First-principles data

Calculations on the (100) surface of BeGa2O4 [I-42d] with r2SCAN meta-GGA yield a γ$_{surf}$ of 1.5 J m-2.
With r2SCAN meta-GGA, we obtain for Na4SnO4 [P-1] a heat of formation of -1.7 eV atom⁻¹.
With r2SCAN meta-GGA, we obtain for cubic Pd$_6$ZrSc [Fm-3m] (spin-orbit: if heavy) an electrical resistivity due to phonon scattering at 300 K in the direction of highest conductivity (r²SCAN plus any spin-orbit coupling correction) of 5.58 uOhm cm, a resistivity anisotropy ρ$_{max}$/ρ$_{min}$ (r2SCAN, with any spin-orbit correction) of 1.00, an electrical resistivity due to phonon scattering at 77 K in the Ziman approximation, using r2SCAN with any correction for spin-orbit interaction of 0.80 uOhm cm, a temperature coefficient of the phonon-limited resistivity at 300 K (r2SCAN, with any spin-orbit correction) of 0.365 % per K, an electron momentum relaxation time at 300 K (Drude model) of 54.4 fs and a r2SCAN plasma frequency of 4.01 eV.
Calculations on trigonal SnGe$_2$O$_6$ [P-31m] (temperature: 300) with r2SCAN meta-GGA yield a r2SCAN Boltzmann-transport lattice thermal conductivity κ$_l$ along the best-conducting direction at 300 K of 31.65 W/mK, a mean κ$_{lat}$ at 300 K with no phonon–isotope scattering (r2SCAN phonon BTE) of 32.18 W/mK, a 4-phonon to total scattering rate ratio for heat-carrying modes (phonon BTE, r2SCAN, 300 K) of 2.0 %, a κ-weighted median phonon MFP (r2SCAN, BTE, 300 K) of 111.8 nm, a κ$_{lat}$ along the a axis at 300 K from the phonon Boltzmann equation in r2SCAN of 30.55 W/mK and a κ$_{lat}$,b (300 K, BTE, r2SCAN) of 30.55 W/mK.
With PBEsol, Reuss's bound at 300 K, we obtain for α-terbium metaborate a PBEsol Reuss bulk modulus K$_R$ at 300 K of 108.8 GPa.
Calculations on monoclinic Al$_6$Mn$_3$C$_2$ [C2] with r2SCAN meta-GGA yield a ρ$_{calc}$ of 3.93 g/cc, a crystal binding energy relative to isolated atoms of 4.36 eV atom⁻¹ and a total DOS at the Fermi energy of 0.28 per eV per atom.
With r2SCANh, we obtain for Sm4Si2O7Te3 [I41/amd] (remark: 4f levels left out) a computed E$_g$ of 2.8 eV.
Calculations on orthorhombic TiGeO$_4$ [Cmmm] with r2SCAN+U yield a ρ$_{calc}$ of 5.16 g/cc and an energy above the convex hull of competing phases of 13 meV per atom.